Ag2Cu2Al(11-20) surface in R3m, no. 160, 8.4 Å thick film by DFT-PBEsol (remark: doubtful) → density of states within about 0.2 eV of the Fermi level 0.358 states/eV per atom
vacancy-ordered double perovskite Rb2SnBr6 in Fm-3m, no. 225, Te_Br, 16.7% Te doping by revPBE → net spin moment of the cell 1 μB, largest spin moment on one atom 0.816 μB
Co, (111) film, about 8 Å thick by DFT-PBEsol → net moment 1.68 μB/atom
NbMo2(100) surface in Fmmm, no. 69, 6.3 Å thick film by DFT (LDA) (remark: doubtful: it includes the strain energy of another functional's geometry) → surface energy 3.64 J/m2